DFT results

Q: What does HSE give for the complex formed by Sc on the Hf site and C on the O site in baddeleyite-type hafnium(IV) oxide (charge +2, spin 1/2, on the O site with 3 Hf at a mean 2.08 Å, about C1 symmetry, nucleus: Hf with 7 O at 2.07 to 2.21 Å, 2.9 Å from the atom with the most spin) (remark: the isotropic part lacks core polarization)?
A: The A_iso(¹⁷⁷Hf) is 17.9 MHz and the ¹⁷⁷Hf anisotropic hyperfine parameter b (A∥ = a + 2b) is 1.99 MHz.